Simulation summary

Within PBEsol on HSE06 geometries, a Ge interstitial (Ge(i)) in Si (charge +1, spin 1/2, about C3v symmetry, nucleus: Si with 4 Si at 2.35 to 2.36 Å, 5.76 Å from the atom with the most spin, mean of 3 alike) (remark: this charge is never the stable one; probably depends on the cell's size) is found to have a ∫(ρ↑ − ρ↓) dV over the atom's Voronoi cell of 0.005 electrons.
The H-P pair (H(i)–P(Si)) in 4H-SiC (4H polytype, charge +1, spin 1/2, on the hexagonal site of Si, about C3v symmetry, nucleus: C with 4 Si at 1.87 to 1.90 Å, 3.55 Å from the atom with the most spin, mean of 3 alike) was studied in r2SCAN on HSE06 geometries (remark: this charge is never the stable one), where its ∫(ρ↑ − ρ↓) dV over the atom's Voronoi cell equals 0.000 electrons.